DFT results

crystal & system & method & remark & result \\
\hline
amorphous InGaZnO4 generated with a cooling rate of 3 K/ps & O atom (bonded to 1 In and 2 Ga at 1.86 to 2.14 Å), pristine, quenched model 2 & r2SCAN with semicore states & such values missed their lab check; a learned potential made the glass & nuclear quadrupole coupling constant C_Q of ¹⁷O 5.61 MHz \\
hydroxylated anatase TiO2(001) at a terminal OH coverage of 4.7 nm⁻² & C atom (in C6H19N2Si, which has no bond to the surface; bonded to 3 H and Si; C-Si 1.85 Å) of reacted SiMe2(NMe2)2 (turned into C6H19N2Si (with H from the slab, with no bond to the surface)), at a coverage of 0.78/nm² & PBEsol ΔSCF on r2SCAN+rVV10 geometries & its lab check passed, but had no case like this; the real surface's full reconstruction is left out; other products may be lower & carbon 1s ionisation energy referred to the adsorbate-free surface's vacuum level after calibration against a single measured line 290.46 eV \\
an isolated pair of neutral P and Ba atoms & lowest electronic state found & scalar-relativistic r2SCAN & - & splitting between the two lowest-energy electron configurations found (R = 0.25 Å) 0.66 eV; splitting between the two lowest-energy electron configurations found (R = 0.3 Å) 0.94 eV; splitting between the two lowest-energy electron configurations found (R = 0.35 Å) 0.14 eV; splitting between the two lowest-energy electron configurations found (R = 0.4 Å) 0.42 eV; splitting between the two lowest-energy electron configurations found (R = 0.45 Å) 0.08 eV; splitting between the two lowest-energy electron configurations found (R = 0.6 Å) 0.34 eV \\
Si(100)-(2×1), with one Cl on each dimer atom & etch step (*Si)2CCl2 + HCl(g) → (*Si)CHCl2 + *SiCl (HCl breaking the C-Si back bond; once the site has reacted with 1 Cl2; C in place of the reacting Si atom), 1.18 nm² cell & transition-state theory on r2SCAN+rVV10 & this method missed its lab check on barriers; a lower path may exist; includes the strain of a crowded layer & log10(r/s⁻¹) for barrier crossing per vacant site from the gas at 1 Torr and 25 °C -30.6; log10(r/s⁻¹) for barrier crossing per vacant site from the gas at 1 Torr and 250 °C -16.2; log10(r/s⁻¹) for barrier crossing per vacant site from the gas at 1 Torr and 600 °C -8.4; log10 of the elementary-step rate constant in s⁻¹ from the adsorbed state at T = 25 °C -25.1; log10 of the elementary-step rate constant in s⁻¹ from the adsorbed state at T = 250 °C -9.8 \\
F–H bond cleavage in adsorbed HF on W(110), leaving F* and H* & - & harmonic transition-state theory on optB88-vdW//rev-vdW-DF2 & the same calculation in rev-vdW-DF2 missed its lab check on barriers & log10 kf(200 °C) in s⁻¹ 12.1; log10 kf(300 °C) in s⁻¹ 12.1; log10 kf(400 °C) in s⁻¹ 12.1; log10 of the reverse rate coefficient in s⁻¹ per surface site at 300 °C, for unit coverages of the reacting species -1.5; reactive sticking coefficient at 300 °C (log10) -0.1 \\
amorphous oxide of Ga and Zn in the atomic ratio 1:2 & O atom (neighbours Ga at 1.85 Å (which has 4 O), Ga at 1.90 Å (3 O), Zn at 1.94 Å (5 O); 3.06 Å from the defect) at an O vacancy (charge +1; the missing O was bonded to 1 Ga and 3 Zn; nearest metals Ga at 2.0 Å, Zn at 2.2 Å, Zn at 2.3 Å, Zn at 2.7 Å and Zn at 3.3 Å) & r²SCAN & not checked against measurements; a learned potential made the glass; this form is never the stable one in HSE06 & isotropic component of the ¹⁷O hyperfine tensor -62.2 MHz; smallest-magnitude ¹⁷O A-tensor principal component -52.8 MHz; intermediate-magnitude principal value of the ¹⁷O hyperfine tensor -52.9 MHz; ¹⁷O hyperfine coupling Azz (largest-magnitude principal value) -80.9 MHz \\
a-In–Ga–Zn–O with cation ratio In:Ga:Zn = 1:2:1 & O atom (bonded to 2 In and 1 Ga; 3.58 Å from the defect) at interstitial H (charge -1; as H on metal; nearest metals Zn at 1.7 Å, Ga at 1.9 Å, Zn at 2.6 Å, Ga at 2.9 Å and In at 3.0 Å) & r²SCAN & not checked against measurements; a learned potential made the glass; usually not the lowest form at this charge; includes a lasting rearrangement of the glass; without the cell's charged background, about 0.2 eV higher per unit of positive charge; with the core hole its sign may differ & initial-state O 1s core-level binding energy shift relative to the O average in the defect-free film -0.63 eV; initial-state ΔBE(O 1s) vs. the same atom without the defect -0.51 eV \\
bare Cu(111) versus amorphous SiO2 with 4.1 OH per nm² & initial uptake of pentakis(dimethylamido)tantalum after the inhibitor acetic acid (100 Pa; a full layer wherever it stays), precursor at 10 Pa & transition-state theory on optB88-vdW//r2SCAN+rVV10 (no better than guessing on published processes) & r2SCAN+rVV10 missed its lab check on sticking probabilities; first steps on ideal surfaces, not a film's selectivity; one patch of a glass that a learned potential made; the limits are for a further step that takes 1 s or no time; the slab has a lower form; this approach missed its lab check on selectivity; uptake on Cu(111) is rough & lower bound on log10(r_uptake on Cu(111) / r_uptake on SiO2) at 150 °C -14.2; maximum log10 ratio of uptake rates, Cu(111) over SiO2, at 150 °C (upper bound) -5.0 \\